We ran DFT-r2SCAN on a hydrogen–hafnium defect pair (H_i–Hf_La) in hexagonal La2O3 (charge 0, at a 4-fold site of O, Cs symmetry, local vibrational mode: the 3rd highest of 5) and found that its change in harmonic wavenumber upon deuteration at the defect's H site is -198.1 cm-1 and its ν(H)/ν(D) (harmonic, H → D at the defect) is 1.319.